{"formula": "Au2AsPO8", "sg": "C2", "case": "+1.2% uniaxial strain along [010]", "xc": "r2SCAN", "mean atomic volume [Å^3/atom]": 14.8}
{"formula": "HgAg2SiTe2Se2", "sg": "#7", "xc": "MACE-MPA-0 (machine-learned potential)", "isotropic shear modulus μ (Hill approximation) [GPa]": 11.64, "Hill-averaged Young's modulus [GPa]": 31.58, "highest phonon frequency at q = 0 for the cell used in the calculation [cm-1]": 363.8, "Ag2HgSiTe4–Ag2HgSiSe4 mixing energy (Pmn21 endmembers as reference) [meV/atom]": 5.811, "Poisson's ratio ν_H in the Hill approximation": 0.357, "longitudinal acoustic velocity (polycrystalline average) [km s⁻¹]": 2.955}
{"formula": "barium strontium copper antimonide BaSr3Cu4Sb4", "sg": "#12", "xc": "PBEsol", "density of states within about 0.4 eV of the Fermi energy [states/eV per atom]": 0.220}
{"formula": "titanium molybdenum carbide TiMoC", "sg": "#31", "xc": "HSE06", "density of states within about 0.2 eV of the Fermi energy [states/eV per atom]": 0.148}
{"formula": "Zr3Nb3N4", "sg": "R32", "xc": "HSE06", "calculated bandgap [eV]": 0.00}
{"formula": "NbLiSeO6", "sg": "#146", "xc": "PBEsol", "compression modulus [GPa]": 128}
{"formula": "gallium chloride GaCl", "sg": "#63", "case": "-0.8% uniaxial strain along [001]", "xc": "optB88-vdW", "remark": "doubtful: the pseudopotential, basis or grid may have caused an error; without LO-TO splitting", "highest phonon wavenumber at q = 0 (without LO–TO splitting) [cm-1]": 307}
{"formula": "hafnium titanium selenide Hf2TiSe6", "sg": "#148", "case": "+1.5% biaxial strain in the (0001) plane", "xc": "r2SCAN+D3(BJ)", "lowest optical-branch frequency at the BZ center (negative for an imaginary mode) [cm-1]": 56.04}
{"formula": "CdZn3Se3Te", "sg": "P3m1", "xc": "LDA", "remark": "without LO-TO splitting", "highest phonon wavenumber at q = 0 (without LO–TO splitting) [cm-1]": 232}
{"formula": "SnBa4Ge3O12", "sg": "#1", "xc": "PBEsol", "static k value": 13.8}
{"formula": "cesium zinc bismuth fluoride CsZnBiF6", "sg": "#149", "xc": "AM05", "mean atomic volume [Å^3/atom]": 21.3}
{"formula": "MgCdInBi intermetallic", "sg": "#47", "case": "-1.6% uniaxial strain along [001]", "xc": "HSE06", "remark": "without LO-TO splitting", "highest phonon wavenumber at q = 0 (without LO–TO splitting) [cm-1]": 168}
{"formula": "tantalum nickel boride TaNi2B4", "sg": "#71", "xc": "r2SCAN", "remark": "without LO-TO splitting", "highest phonon wavenumber at q = 0 (without LO–TO splitting) [cm-1]": 847}
{"formula": "cesium lithium rhodium chloride CsLi2RhCl6", "sg": "#148", "case": "at 6 GPa", "xc": "SevenNet-0 (machine-learned potential)", "remark": "without LO-TO splitting", "highest phonon wavenumber at q = 0 (without LO–TO splitting) [cm-1]": 354}
{"formula": "Mg2Co3Ga intermetallic", "sg": "#166", "case": "+1% biaxial strain in the (0001) plane", "xc": "HSE06", "density of states within about 0.2 eV of the Fermi energy [states/eV per atom]": 0.192, "near-E_F spin polarization [%]": 31.32, "maximum site-projected spin moment [μB]": 2.027}
{"formula": "AlTe", "sg": "R3m", "case": "at 1.5 GPa", "xc": "LDA", "mean atomic volume [Å^3/atom]": 28.4}